monoclinic hafnia in P2_1/c, Sn(Hf)-N(O) complex, charge +2, at a 3-fold site of O, C1 symmetry by PBEsol at r2SCAN's lattice → bond length r(N–O) in the defect centre 1.391 Å
InP (indium phosphide), Ta(i), in the lowest form on its migration path by r2SCAN meta-GGA (remark: this method missed its lab check) → relaxation volume ΔV_rel of the +4 charge state, Fermi energy at the valence band edge 35.0 Å^3, relaxation volume (charge state +4, electron reservoir at the CBM) 89.7 Å^3
amorphous phase of InGaZnO4 (270 K/ps quench), hydroxyl's O at interstitial H (charge -1; with two electrons trapped on metals) by r2SCAN ΔSCF (remark: a learned potential made the glass; some sites may ionize in a larger cell; some sites aren't minima in HSE06; most sites include a lasting rearrangement of the glass; most sites are probably less stable than at charge +1) → 1-standard-deviation spread of the O 1s XPS chemical shift over 34 sites 0.53 eV
tetragonal (P42/nmc) Hf0.75Zr0.25O2 with Gd on 6.25% of the cation sites and compensating vacancies on 1.56% of the O sites, stress-free, one quasi-random Hf23Zr7Gd2O63 cell by r2SCAN+rVV10 (remark: this method missed its lab check) → mean static dielectric constant at fixed strain 52.8, smallest eigenvalue of the static ε_r tensor at zero strain change 21.7, median principal value of the static relative permittivity tensor, constant strain 55.4, greatest principal value of the static relative permittivity tensor at zero strain change 81.3